Calculated properties

Task: estimate the DFT (PBEsol) result for Ga2SeTe2 in Imm2 (+3% biaxial strain in the (001) plane).
Answer: lowest optical phonon at the zone centre (negative if imaginary) 43.86 cm⁻¹

Q: What does DFT (PBEsol) give for monoclinic AlInCu₂O₄ in C2/m, No. 12?
A: The lowest optical phonon at the zone centre (negative if imaginary) is 104.7 cm⁻¹.

Task: estimate the PET-MAD-S 1.6 (machine-learned potential) result for rhombohedral Bi₂SnZn in R3m, No. 160.
Answer: lowest optical phonon at the zone centre (negative if imaginary) 28.87 cm⁻¹

Task: estimate the DFT (r2SCAN) result for rhombohedral Ir₃NbSi₄ in R3, No. 146.
Answer: lowest optical phonon at the zone centre (negative if imaginary) 88.06 cm⁻¹